First-principles data

At the DFT (PBEsol) level, TiSi2O6 [No. 5] ((001) in-plane biaxial strain of -2.4%) shows a longest Ti–neighbour distance in the first coordination sphere of 1.807 Å.